DFT results

Calculations on a Zn atom (with a share of the trapped electrons; neighbours O at 1.99, 2.02 and 2.02 Å; nearest metal Ga at 2.62 Å; 1.97 Å from the defect) at an O vacancy with one H 2.2 Å away (charge -1; as H on metal; the missing O was bonded to 1 Ga and 3 Zn; the metals nearest to the vacant site are Ga at 1.5 Å, Zn at 1.7 Å, Zn at 1.8 Å, Zn at 2.0 Å and Ga at 3.3 Å) in amorphous Ga-Zn oxide (Ga:Zn = 1:1) with LAK ΔSCF on r2SCAN geometries (remark: not checked against measurements; a learned potential made the glass; metals trap two of the electrons; without the cell's charged background, about 0.2 eV higher per unit of positive charge) yield a Zn 2p core-level binding energy shift relative to the Zn average in the defect-free film of 0.34 eV. With LAK ΔSCF on r2SCAN geometries, we obtain for a Zn atom (neighbours O at 1.85, 1.90 and 1.95 Å; nearest metal Ga at 2.85 Å; 2.48 Å from the defect) at an O vacancy (charge +2; the missing O was bonded to 2 Ga and 1 Zn; nearest metals Ga at 1.9 Å, Ga at 2.1 Å, Zn at 2.5 Å, Ga at 3.4 Å and Ga at 3.5 Å) in amorphous Ga-Zn oxide (Ga:Zn = 2:1) (remark: not checked against measurements; a learned potential made the glass; without the cell's charged background, about 0.2 eV higher per unit of positive charge) a Zn 2p core-level binding energy shift relative to the Zn average in the defect-free film of 0.79 eV. With r2SCAN ΔSCF, we obtain for a Zn atom (neighbours O at 1.92 and 1.94 Å; H at 1.53 Å; nearest metal Zn at 2.87 Å; 1.53 Å from the defect) at an O vacancy with one H 3.0 Å away (charge -1; as H on metal; the missing O was bonded to 2 In and 1 Zn; the metals nearest to the vacant site are In at 1.4 Å, In at 2.4 Å, Zn at 2.6 Å, Ga at 3.1 Å and In at 3.7 Å) in amorphous InGaZnO₄ with a low mass density of 4.75 g cm⁻³ (remark: not checked against measurements; a learned potential made the glass; metals trap two of the electrons, and in HSE06 such forms are almost never as stable as charge +1; without the cell's charged background, about 0.2 eV higher per unit of positive charge) a Zn 2p core-level binding energy shift relative to the Zn average in the defect-free film of -0.75 eV. With HSE06 ΔSCF on r2SCAN geometries, we obtain for a Zn atom (neighbours O at 1.88, 1.90 and 1.93 Å; nearest metal Zn at 2.95 Å; 2.45 Å from the defect) at an O vacancy (charge +2; the missing O was bonded to 4 Zn; nearest metals Zn at 1.9 Å, Zn at 2.1 Å, Zn at 2.4 Å, Zn at 2.9 Å and Zn at 2.9 Å) in amorphous In-Zn-O with In:Zn = 1:3 (remark: not checked against measurements; a learned potential made the glass; without the cell's charged background, about 0.2 eV higher per unit of positive charge) a Zn 2p core-level binding energy shift relative to the Zn average in the defect-free film of 0.70 eV. Calculations on a Zn atom (neighbours O at 1.91, 1.98 and 2.08 Å; H at 1.63 Å; nearest metal Zn at 2.73 Å; 1.63 Å from the defect) at interstitial H (charge -1; as H on metal; nearest metals Zn at 1.6 Å, Zn at 1.7 Å, Zn at 2.0 Å, Zn at 2.7 Å and Zn at 3.4 Å) in amorphous Ga-Zn-O with Ga:Zn = 1:2 with r2SCAN ΔSCF (remark: not checked against measurements; a learned potential made the glass; usually not the lowest form at this charge; without the cell's charged background, about 0.2 eV higher per unit of positive charge) yield a Zn 2p core-level binding energy shift relative to the Zn average in the defect-free film of -0.01 eV. With LAK ΔSCF on r2SCAN geometries, we obtain for a Zn atom (with a share of the trapped electrons; neighbours O at 1.95, 2.01 and 2.09 Å; nearest metal Ga at 2.54 Å; 1.67 Å from the defect) at an O vacancy with one H 2.1 Å away (charge -1; as H on metal; the missing O was bonded to 1 Ga and 2 Zn; the metals nearest to the vacant site are Ga at 1.4 Å, Zn at 1.7 Å, Zn at 1.7 Å, Zn at 2.9 Å and Ga at 3.2 Å) in amorphous Ga-Zn-O with Ga:Zn = 1:5 (remark: not checked against measurements; a learned potential made the glass; metals trap two of the electrons, and in HSE06 such forms are almost never as stable as charge +1; without the cell's charged background, about 0.2 eV higher per unit of positive charge) a Zn 2p core-level binding energy shift relative to the Zn average in the defect-free film of -0.08 eV. Calculations on a Zn atom (with a share of the trapped electrons; neighbours O at 1.96, 2.02 and 2.06 Å; nearest metal Zn at 2.46 Å; 1.78 Å from the defect) at an O vacancy holding one H (charge -1; as H on metal; the missing O was bonded to 5 Zn; nearest metals Zn at 1.8 Å, Zn at 1.9 Å, Zn at 2.1 Å, Zn at 2.2 Å and Zn at 2.3 Å) in amorphous In-Zn-O with In:Zn = 1:2 with HSE06 ΔSCF on r2SCAN geometries (remark: not checked against measurements; a learned potential made the glass; it may ionize in a larger cell; metals trap two of the electrons, and in HSE06 such forms are almost never as stable as charge +1; without the cell's charged background, about 0.2 eV higher per unit of positive charge) yield a Zn 2p core-level binding energy shift relative to the Zn average in the defect-free film of -0.31 eV. Calculations on a Zn atom (with a share of the trapped electrons; neighbours O at 1.97, 2.04 and 2.10 Å; nearest metal Zn at 2.58 Å; 1.64 Å from the defect) at an O vacancy with one H 2.2 Å away (charge -1; as H on metal; the missing O was bonded to 4 Zn; the metals nearest to the vacant site are Zn at 1.6 Å, Zn at 1.6 Å, Zn at 1.9 Å, Zn at 2.3 Å and Zn at 3.4 Å) in amorphous In-Zn-O with In:Zn = 1:5 with HSE06 ΔSCF on r2SCAN geometries (remark: not checked against measurements; a learned potential made the glass; it may ionize in a larger cell; metals trap two of the electrons, and in HSE06 such forms are almost never as stable as charge +1; without the cell's charged background, about 0.2 eV higher per unit of positive charge) yield a Zn 2p core-level binding energy shift relative to the Zn average in the defect-free film of -0.15 eV. With HSE06 ΔSCF on r2SCAN geometries, we obtain for a Zn atom (neighbours O at 1.94, 2.01 and 2.03 Å; H at 1.55 Å; nearest metal In at 2.91 Å; 1.55 Å from the defect) at interstitial H (charge -1; as H on metal; nearest metals Zn at 1.5 Å, Zn at 1.8 Å, Zn at 1.9 Å, Zn at 2.9 Å and Zn at 3.4 Å) in amorphous In-Ga-Zn oxide (In:Ga:Zn = 2:1:3) (remark: not checked against measurements; a learned potential made the glass; usually not the lowest form at this charge; includes a lasting rearrangement of the glass; without the cell's charged background, about 0.2 eV higher per unit of positive charge) a Zn 2p core-level binding energy shift relative to the Zn average in the defect-free film of 0.00 eV. Calculations on a Zn atom (neighbours O at 1.99, 1.99, 2.01 and 2.48 Å; H at 1.71 Å; nearest metal Ga at 2.82 Å; 1.71 Å from the defect) at interstitial H (charge -1; as H on metal; nearest metals Zn at 1.7 Å, Ga at 1.7 Å, Zn at 2.5 Å, Ga at 2.9 Å and Ga at 3.1 Å) in amorphous Ga-Zn-O with Ga:Zn = 5:1 with r2SCAN ΔSCF (remark: not checked against measurements; a learned potential made the glass; usually not the lowest form at this charge; without the cell's charged background, about 0.2 eV higher per unit of positive charge) yield a Zn 2p core-level binding energy shift relative to the Zn average in the defect-free film of -0.21 eV.